Simulation summary

With PET-MAD-S 1.6 (machine-learned potential), we obtain for beta-elemental tin in I4$_1$/amd (under 3 GPa) a minimum optical phonon frequency ω$_{min}$ at the Γ point (imaginary modes negative) of 40.20 cm^-1. With PBEsol, we obtain for cadmium lead selenide (CdPbSe$_2$) in P$\bar{4}$m2 a cell volume per atom of 33.3 Å^3/atom.